Relaxed structures from a DFT study of the aqueous equilibrium [Ag(C2H3O2)(H2O)2] + C2H3O2⁻ ⇌ [Ag(C2H3O2)2(H2O)]⁻ + H2O; ligand, in any protonation state: acetate

They can include metastable forms and fragments. Learned potentials proposed many of the starting structures.

A dissolved species (1 Ag, 4 C, 6 H and 4 O atoms, charge -1, singlet), relaxed in B3LYP-D4 in a continuum of water:
15
pbc="F F F"
Ag -0.029 -0.031 -0.074
O -2.063 0.151 0.53
C -2.51 -0.731 1.354
C -3.974 -0.59 1.728
O -1.82 -1.661 1.821
H -4.194 0.447 2.02
H -4.247 -1.275 2.541
H -4.589 -0.82 0.843
O 1.992 -0.235 -0.711
C 2.529 0.773 -1.304
C 3.971 0.58 -1.734
O 1.936 1.849 -1.523
H 4.594 0.395 -0.844
H 4.351 1.459 -2.27
H 4.051 -0.31 -2.377

A dissolved species (1 Ag, 4 C, 6 H and 4 O atoms, charge -1, singlet), relaxed in B3LYP-D4 in a continuum of water:
15
pbc="F F F"
Ag -0.305 -0.302 -0.432
O 0.862 -2.062 -0.147
C 2.136 -1.905 -0.043
C 2.932 -3.177 0.181
O 2.707 -0.797 -0.108
H 4.011 -2.98 0.174
H 2.682 -3.916 -0.595
H 2.648 -3.613 1.152
O -1.56 1.372 -0.837
C -2.018 2.016 0.18
C -2.911 3.198 -0.148
O -1.771 1.711 1.365
H -3.19 3.752 0.758
H -2.399 3.87 -0.854
H -3.823 2.833 -0.646

A dissolved species (1 Ag, 4 C, 6 H and 4 O atoms, charge -1, singlet), relaxed in B3LYP-D4 in a continuum of water:
15
pbc="F F F"
Ag -1.278 0.007 0.21
O -2.289 -1.808 -0.219
C -1.751 -2.843 -0.769
C -0.281 -2.763 -1.14
O -2.405 -3.882 -0.995
H -0.127 -1.932 -1.847
H 0.072 -3.699 -1.592
H 0.314 -2.541 -0.24
O -0.466 1.911 0.689
C 0.818 1.993 0.755
C 1.363 3.369 1.088
O 1.586 1.029 0.559
H 1.068 4.077 0.297
H 2.457 3.356 1.176
H 0.919 3.727 2.029

A dissolved species with 12 outer waters (1 Ag, 4 C, 30 H and 16 O atoms, charge -1, singlet), relaxed in B3LYP-D4 in a continuum of water:
51
pbc="F F F"
Ag 0.485 1.057 -0.527
O -0.895 1.946 0.846
C -1.446 1.281 1.788
C -2.525 1.982 2.576
O -1.141 0.089 2.046
H -3.45 1.963 1.976
H -2.26 3.035 2.744
H -2.713 1.474 3.531
O 1.849 0.358 -2.026
C 2.152 1.169 -2.974
C 3.157 0.674 -3.987
O 1.648 2.312 -3.073
H 4.07 0.342 -3.47
H 3.403 1.453 -4.719
H 2.739 -0.202 -4.507
O 2.069 4.055 -5.149
H 1.689 3.635 -5.934
H 1.948 3.39 -4.429
O 1.048 -2.126 4.582
H 1.295 -3.049 4.423
H 1.303 -1.648 3.75
O 0.768 -4.88 1.959
H 1.096 -4.149 1.379
H 1.272 -4.793 2.782
O 1.347 -2.723 0.382
H 0.416 -2.464 0.167
H 1.87 -2.598 -0.448
O 1.539 -0.732 2.273
H 1.589 -1.435 1.58
H 0.633 -0.37 2.16
O -1.856 -3.876 2.158
H -0.957 -4.277 2.167
H -1.829 -3.185 2.863
O -4.766 3.019 -0.633
H -4.766 2.101 -0.942
H -3.818 3.3 -0.684
O -2.145 3.837 -0.702
H -1.743 3.595 -1.57
H -1.712 3.225 -0.063
O 2.741 -2.197 -1.92
H 3.701 -2.183 -1.791
H 2.478 -1.245 -2.001
O -1.295 -2.005 0.168
H -1.587 -2.706 0.799
H -1.241 -1.203 0.73
O -1.681 -1.788 4.002
H -1.595 -1.048 3.358
H -0.757 -1.938 4.306
O -1.026 3.037 -3.118
H -0.084 2.762 -3.035
H -1.02 3.729 -3.796

A dissolved species with 12 outer waters (1 Ag, 4 C, 34 H and 18 O atoms, charge -1, singlet), relaxed in B3LYP-D4 in a continuum of water:
57
pbc="F F F"
Ag 0.884 -1.216 -0.241
O -0.769 -2.161 0.863
C -1.148 -1.678 1.98
C -2.335 -2.319 2.661
O -0.598 -0.68 2.525
H -3.233 -1.742 2.388
H -2.223 -2.27 3.752
H -2.479 -3.356 2.332
O 2.865 -0.524 -0.887
C 3.372 0.584 -0.508
C 4.768 0.901 -0.996
O 2.788 1.391 0.261
H 5.484 0.351 -0.362
H 4.98 1.974 -0.915
H 4.907 0.559 -2.031
O -0.36 -0.47 -2.394
H -0.862 0.254 -1.952
H -1.025 -1.141 -2.684
O 0.229 1.535 1.108
H 1.168 1.44 0.804
H 0.012 0.718 1.615
O -4.831 -1.503 0.123
H -5.465 -1.305 -0.582
H -4.427 -0.626 0.361
O -2.81 -3.207 -0.684
H -2.051 -2.91 -0.131
H -3.551 -2.615 -0.408
O 3.538 -1.66 -3.246
H 3.37 -1.313 -2.333
H 3.163 -2.553 -3.248
O 3.467 1.438 2.929
H 2.972 2.157 3.35
H 3.286 1.537 1.967
O -3.732 0.894 0.761
H -3.345 0.992 1.664
H -2.996 1.118 0.148
O -0.926 3.447 2.675
H -0.42 2.856 2.065
H -1.375 4.081 2.096
O 1.614 0.173 -4.163
H 0.863 -0.055 -3.56
H 2.308 -0.488 -3.942
O -2.532 1.204 3.264
H -2.048 2.051 3.133
H -1.839 0.517 3.144
O -1.565 1.501 -0.898
H -0.868 1.566 -0.19
H -1.614 2.382 -1.297
O -2.098 -2.432 -3.168
H -2.413 -2.742 -2.275
H -2.889 -2.092 -3.612
O 2.405 2.585 -3.114
H 2.133 1.721 -3.514
H 2.274 3.233 -3.822
O 2.157 -1.047 3.171
H 1.231 -0.89 2.898
H 2.589 -0.167 3.116
